r²SCAN on HSE06 geometries predicts that $\mathrm{Nb_{C}}$ in carbon (C) (Fd-3m) (charge -1, spin 1, about Td symmetry, nucleus: Nb with 12 C at 1.90 to 2.59 Å, part of the defect and with the most spin) (remark: not checked against measurements) has a C$_{Q}$(⁹³Nb) of 0.00 MHz. PBEsol on HSE06 geometries gives a nearest-neighbor $\mathrm{Nb_{Sn}}$–$\mathrm{Zn_{Sn}}$ pair in tetragonal rutile stannic oxide (charge 0, spin 1/2, about Cs symmetry, nucleus: Nb with 6 O at 1.84 to 2.10 Å, part of the defect, 4.91 Å from the atom with the most spin) (remark: not checked against measurements) a C$_{Q}$(⁹³Nb) of -31.3 MHz. DD-PBE0 on HSE06 geometries gives a nearest-neighbor $\mathrm{Nb_{Hf}}$–$\mathrm{N_{i}}$ pair in monoclinic hafnia (P2$_{1}$/c) (charge -1, spin 1/2, about C1 symmetry, nucleus: Nb with 7 O at 2.00 to 2.33 Å and 1 N at 2.10 Å, part of the defect and with the most spin) (remark: not checked against measurements; this charge is never the stable one) a C$_{Q}$(⁹³Nb) of 68.6 MHz. PBEsol on HSE06 geometries predicts that $\mathrm{Nb_{Al}}$ in α-aluminum oxide (charge 0, spin 1, about C3 symmetry, nucleus: Nb with 6 O at 2.04 to 2.13 Å, part of the defect and with the most spin) (remark: not checked against measurements) has a C$_{Q}$(⁹³Nb) of -126 MHz.